Computed values

r2SCAN+D3(BJ) gives nitrosyl bromide (NOBr) (Pnma) a Hill shear modulus of 5.32 GPa, a Hill-averaged Young's modulus of 13.82 GPa and a Hill-averaged Poisson ratio of 0.300.